compound & system & method & remark & result \\
\hline
adsorbate-free Ge(100) with buckled Ge-Ge dimers in a p(2×2) arrangement & surface Ge atom (bonded to 3 Ge, and to N of the adsorbate; 0.6 Å below the adsorbate-free surface's top heavy atom) beside reacted NF3 (split into F2N (on Ge) and F (on Ge)), 0.78 nm⁻² coverage & HSE06 ΔSCF on r2SCAN+rVV10 geometries & a 3p hole stands in for the 3d one; other products may be lower & Ge 3d5/2 BE (vs. E_vac of the adsorbate-free surface, one-point calibration to experiment) 34.15 eV; Ge 3d5/2 chemical shift referenced to the substrate's own Ge 3d5/2 line 0.33 eV \\
one Hf atom on free-standing monolayer 1H-WSe2 with one Se vacancy in the upper face & - & HSE06+rVV10 on r2SCAN+rVV10 geometries & the same calculation in r2SCAN+rVV10 missed its lab check & maximum binding energy over all sites, relative to the free atom (positive = bound) 6.74 eV; ETS (through-sheet penetration, free atom = 0) -1.89 eV; energy change from an adatom on the pristine sheet to the most stable site -5.10 eV; transition-state energy for passing through the sheet, relative to an adatom on the pristine sheet -0.24 eV \\
W(110) at a terrace loading of 8.0 F/nm² & etch step *WOF2 + *F → WOF3(g) (the W is an adatom, and takes F from the terrace), simulation cell with a 1.13 nm² cross-section parallel to the surface & r2SCAN+rVV10 & not checked against measurements; a higher saddle may lie on the way; the saddle may be that of another motion & energy barrier 0.72 eV; reverse barrier from the adsorbed products 0.77 eV \\
tetragonal (P42/nmc) HfO2 doped with 18.8 at.% Ce (cation basis) & zero pressure, one Hf26Ce6O64 SQS & HSE06 & not checked against measurements; the tetragonal cell is distorted, and is tetragonal only on average & calculated electronic band gap (counting any defect levels) 3.9 eV \\
1T-SnS2 (monolayer, free-standing), defect: K adatom & - & HSE06 & depends on the cell's size; not checked against measurements & neutral defect formation energy referenced to bcc K -1.62 eV \\
AlCl3 on fluorinated rutile TiO2(110) (5.2 terminal F and 5.2 bridging F per nm²) & not dissociated, surface concentration 0.87E14 cm-2 & rev-vdW-DF2//r2SCAN+rVV10 & not checked against measurements; the gap nearly closes, so it's sensitive to the cell and method; depends on the slab's thickness; counts from the monomer, though the vapour can be largely dimers; the surface is metastable, as it has a lower form & adsorption energy E_ads (negative = exothermic) -0.90 eV \\
CF2(ads) on Ru(0001) & - & r2SCAN+rVV10//rev-vdW-DF2 & the same calculation in rev-vdW-DF2 missed its lab check & ΔEf (vs. HF(g), CH4(g), H2(g)) 1.98 eV \\
BF3 on fluorinated monoclinic HfO2(001) with F_br at 7.6 nm⁻² & not dissociated, surface concentration 0.95E14 cm-2 & r2SCAN+rVV10 & one of several forms of this termination; the surface is metastable, as it has a lower form & adsorbate net charge from Bader analysis 0.01 e; vacuum level shift ΔE_vac due to adsorption 0.44 eV \\